First-principles data

In$_{2}$AlGa$_{2}$As$_{4}$Bi (#20) by optB88-vdW (remark: doubtful: it includes the strain energy of another functional's geometry) -> energy relative to the composition-weighted average of In$_{2}$Al$_{3}$As$_{4}$Bi and In$_{2}$Ga$_{3}$As$_{4}$Bi in their I-4m2 forms 7.912 meV/atom